First-principles data

At the B2GP-PLYP-D3(BJ)//ωB97X-D3(BJ) level, gaseous AlMe2Ph (name: dimethyl(phenyl)aluminium) (remark: not checked against measurements) shows a VIE of 9.08 eV, an adiabatic ionization energy (AIE) of 8.65 eV, an adiabatic electron affinity (AEA) of 0.09 eV and an anion vertical detachment energy of 0.82 eV.

According to r²SCAN-D4//ωB97X-D3(BJ), gaseous SiMe3(NMe2) (name: (dimethylamino)trimethylsilane (DMATMS)) (remark: not checked against measurements) has a VIE of 7.72 eV and an adiabatic ionization energy (AIE) of 7.24 eV.

At the B2GP-PLYP-D3(BJ)//ωB97X-D3(BJ) level, gaseous MoCp(NH2)2 (name: diamido(cyclopentadienyl)molybdenum) (remark: not checked against measurements; a ground state's spin is unsure; spin-contaminated) shows a VIE of 6.27 eV.

At the B2GP-PLYP-D3(BJ)//ωB97X-D3(BJ) level, gaseous SnEt3 (name: triethyltin) (remark: not checked against measurements) shows a VIE of 6.90 eV, an adiabatic ionization energy (AIE) of 6.08 eV, a vertical electron affinity of 0.98 eV, an adiabatic electron affinity (AEA) of 1.60 eV and an anion vertical detachment energy of 1.96 eV.

According to ωB97M-V//ωB97X-D3(BJ), gaseous Ru(NMe2)3 (name: tris(dimethylamido)ruthenium) (remark: not checked against measurements; spin-contaminated) has a VIE of 7.12 eV.

At the ωB97M-V//ωB97X-D3(BJ) level, gaseous HfCl3(SMe) (name: trichloro(methanethiolato)hafnium) (remark: not checked against measurements) shows a VIE of 9.78 eV, an adiabatic ionization energy (AIE) of 9.23 eV, a vertical electron affinity of 0.55 eV, an adiabatic electron affinity (AEA) of 1.05 eV and an anion vertical detachment energy of 1.92 eV.

According to B2GP-PLYP-D3(BJ)//ωB97X-D3(BJ), gaseous HfH(vinyl)3 (name: hydridotrivinylhafnium) (remark: not checked against measurements) has a VIE of 9.49 eV, an adiabatic ionization energy (AIE) including structural rearrangement of the cation of 6.54 eV, an adiabatic electron affinity (anion optimises to a rearranged structure) of 0.27 eV and a vertical detachment energy of the isomerized anion of 0.47 eV.

At the CCSD(T)//ωB97X-D3(BJ) level, gaseous MoF6 (name: molybdenum hexafluoride) (remark: not checked against measurements) shows a VIE of 15.49 eV, an adiabatic ionization energy (AIE) of 13.58 eV and an adiabatic electron affinity (AEA) of 4.15 eV.

At the ωB97M-V//ωB97X-D3(BJ) level, gaseous IrMe(CO) (name: carbonyl(methyl)iridium) (remark: not checked against measurements) shows a VIE of 7.89 eV, an adiabatic ionization energy (AIE) of 7.79 eV, a vertical electron affinity of 0.75 eV and an anion vertical detachment energy of 2.60 eV.

According to PBE0-D3(BJ)//ωB97X-D3(BJ), gaseous WF5(NHMe) (name: pentafluoro(methylamido)tungsten) (remark: not checked against measurements) has a VIE of 10.62 eV, a vertical electron affinity of 2.02 eV, an adiabatic electron affinity (AEA) of 2.46 eV and an anion vertical detachment energy of 2.99 eV.

According to r²SCAN-D4//ωB97X-D3(BJ), gaseous C3H6 (name: propene) (remark: this method's mean absolute error is over its lab check's limit) has a VIE of 9.66 eV.

According to PBE0-D3(BJ)//ωB97X-D3(BJ), gaseous In(tBu)2 (name: bis(tert-butyl)indium) (remark: not checked against measurements) has a VIE of 6.19 eV, an adiabatic ionization energy (AIE) of 5.46 eV, a vertical electron affinity of 0.90 eV, an adiabatic electron affinity (AEA) of 1.33 eV and an anion vertical detachment energy of 1.52 eV.

According to B2GP-PLYP-D3(BJ)//ωB97X-D3(BJ), gaseous pyridine has a VIE of 9.69 eV and an adiabatic ionization energy (AIE) of 9.13 eV.

At the B2GP-PLYP-D3(BJ)//ωB97X-D3(BJ) level, gaseous SOF2 (name: thionyl fluoride) (remark: not checked against measurements) shows a VIE of 12.74 eV, an adiabatic ionization energy (AIE) of 12.22 eV and an anion vertical detachment energy of 3.49 eV.

According to ωB97M-V//ωB97X-D3(BJ), gaseous NiF(dmamp) (name: (1-dimethylamino-2-methyl-2-propoxo)fluoronickel) (remark: not checked against measurements; spin-contaminated) has a VIE of 8.92 eV.

At the r²SCAN-D4//ωB97X-D3(BJ) level, gaseous SiMe4 (name: tetramethylsilane) (remark: not checked against measurements) shows a VIE of 9.90 eV and an adiabatic ionization energy (AIE) of 9.07 eV.

At the B2GP-PLYP-D3(BJ)//ωB97X-D3(BJ) level, gaseous Sn(NEtMe) (name: (ethylmethylamido)tin) (remark: not checked against measurements) shows a VIE of 6.21 eV, an adiabatic ionization energy (AIE) of 6.05 eV, a vertical electron affinity of 0.41 eV, an adiabatic electron affinity (AEA) of 0.60 eV and an anion vertical detachment energy of 0.86 eV.

According to PBE0-D3(BJ)//ωB97X-D3(BJ), gaseous Cr(CO)5 (name: pentacarbonylchromium) has a VIE of 8.23 eV.

According to ωB97M-V//ωB97X-D3(BJ), gaseous SiCl3(StBu) (name: (tert-butanethiolato)trichlorosilane) (remark: not checked against measurements) has a VIE of 9.42 eV, an adiabatic ionization energy (AIE) of 9.01 eV, an adiabatic EA with the anion optimized to a complex of weakly interacting fragments of 1.10 eV and a vertical photodetachment energy of the anion (loosely associated fragments) of 3.54 eV.

At the B2GP-PLYP-D3(BJ)//ωB97X-D3(BJ) level, gaseous Rh(MeCp)2 (name: bis(methylcyclopentadienyl)rhodium) (remark: not checked against measurements) shows a VIE of 4.48 eV and an adiabatic ionization energy (AIE) of 4.28 eV.

At the B2GP-PLYP-D3(BJ)//ωB97X-D3(BJ) level, gaseous MnI(CO)2 (name: dicarbonyliodomanganese) (remark: not checked against measurements; spin-contaminated) shows a VIE of 7.15 eV, an adiabatic ionization energy (AIE) of 6.67 eV and an adiabatic electron affinity (AEA) of 1.64 eV.

According to ωB97M-V//ωB97X-D3(BJ), gaseous PO2Cl (name: chlorodioxophosphorus) (remark: not checked against measurements) has a VIE of 12.43 eV, an adiabatic ionization energy (AIE) of 12.05 eV, a vertical electron affinity of 0.55 eV, an adiabatic electron affinity (AEA) of 2.10 eV and an anion vertical detachment energy of 3.45 eV.

According to ωB97M-V//ωB97X-D3(BJ), gaseous ScF3 (name: scandium trifluoride) (remark: not checked against measurements) has a VIE of 14.17 eV, a vertical electron affinity of 0.72 eV, an adiabatic electron affinity (AEA) of 0.93 eV and an anion vertical detachment energy of 1.20 eV.

According to r²SCAN-D4//ωB97X-D3(BJ), gaseous GaCl3(PMe3) (name: trichloro(trimethylphosphine)gallium) (remark: not checked against measurements) has a VIE of 9.32 eV, an adiabatic ionization energy (AIE) of 8.86 eV, an adiabatic electron affinity (AEA) of 0.65 eV and an anion vertical detachment energy of 2.40 eV.

According to PBE0-D3(BJ)//ωB97X-D3(BJ), gaseous BCl(OH)2 (name: chlorodihydroxyborane) (remark: not checked against measurements) has a VIE of 11.89 eV and an adiabatic ionization energy (AIE) of 11.33 eV.

According to ωB97M-V//ωB97X-D3(BJ), gaseous SiMe3(NiPr2) (name: (diisopropylamino)trimethylsilane) (remark: not checked against measurements) has a VIE of 7.67 eV and an adiabatic ionization energy (AIE) of 7.25 eV.

According to ωB97M-V//ωB97X-D3(BJ), gaseous S2Cl2 (name: disulfur dichloride) has a VIE of 9.96 eV, an adiabatic ionization energy (AIE) of 9.35 eV and an adiabatic electron affinity (AEA) of 1.98 eV.

At the r²SCAN-D4//ωB97X-D3(BJ) level, gaseous ZnEt(SiMe3) (name: ethyl(trimethylsilyl)zinc) (remark: not checked against measurements) shows a VIE of 7.67 eV and an adiabatic ionization energy (AIE) of 7.17 eV.

At the ωB97M-V//ωB97X-D3(BJ) level, gaseous HfCp(OMe)3 (name: (cyclopentadienyl)trimethoxohafnium) (remark: not checked against measurements) shows a VIE of 8.84 eV and an adiabatic ionization energy (AIE) of 8.07 eV.

According to ωB97M-V//ωB97X-D3(BJ), gaseous ZnMe(NHMe) (name: methyl(methylamido)zinc) (remark: not checked against measurements) has a VIE of 8.06 eV and an adiabatic ionization energy (AIE) of 7.85 eV.

At the PBE0-D3(BJ)//ωB97X-D3(BJ) level, gaseous RuBr4 (name: ruthenium tetrabromide) (remark: not checked against measurements) shows a VIE of 8.91 eV, an adiabatic ionization energy (AIE) of 8.90 eV and a vertical electron affinity of 2.98 eV.

According to r²SCAN-D4//ωB97X-D3(BJ), gaseous Ir(EtCp)(CO)2 (name: dicarbonyl(ethylcyclopentadienyl)iridium) (remark: not checked against measurements) has a VIE of 7.39 eV, an adiabatic ionization energy (AIE) of 7.25 eV, an adiabatic electron affinity (AEA) of 0.43 eV and an anion vertical detachment energy of 1.20 eV.